YLuSc2O6 [R3] by DD-RSH-CAM -> calculated largest energy gap near the Fermi level 7.704 eV, calculated energy gap between occupied and unoccupied states 7.704 eV
Ta2CN [P-6m2] by DFT (LDA) (remark: doubtful: it includes the strain energy of another functional's geometry) -> E_form -1.08 eV per atom
MgLa2Al7 [P-4m2] by HSE12s -> density of states within about 0.4 eV of the Fermi energy 0.399 states/eV per atom
HfAgCuIn [F-43m], (110)-oriented surface, slab thickness = 11.5 Å by DFT-r2SCAN (remark: doubtful) -> density of states within about 0.2 eV of the Fermi energy 0.475 states/eV per atom
VCr4Al [F-43m], neutral vanadium-on-Cr antisite defect, 24-atom supercell by r2SCAN+rVV10 -> density of states within about 0.4 eV of the Fermi energy 0.581 states/eV per atom
Rb2K2AuBr2Cl [P2/m] by PET-OMAD-S (machine-learned potential) -> atomic volume 36.8 Å^3/atom
V3Te2 [I4/mmm], P atom occupying a Te lattice site, 1 of 10 replaced by DFT-r2SCAN (remark: doubtful: it includes the strain energy of another functional's geometry) -> substitutional energy -0.50 eV
CaZnO2 [Pnma] by AM05 -> calculated largest energy gap near the Fermi level 2.260 eV, calculated energy gap between occupied and unoccupied states 2.260 eV
AsP5 [Cm], sheet, 2 layers by DFT (LDA) -> me* 0.17 m_e
Sc2Fe3Ir [R-3m], neutral Sc vacancy, 24-atom cell by HISS -> density of states within about 0.4 eV of the Fermi energy 0.366 states/eV per atom, spin polarization near EF -28.25 %, net spin magnetisation per cell 29.78 μB, maximum local spin moment 3.185 μB
Pt7Cu [Fm-3m], Pb atom occupying a Cu lattice site, 1 of 4 replaced by HISS -> density of states within about 0.4 eV of the Fermi energy 0.770 states/eV per atom
SnGe14C [P3m1], neutral C self-interstitial, 48-atom supercell by HSE12s -> density of states within about 0.4 eV of the Fermi energy 0.052 states/eV per atom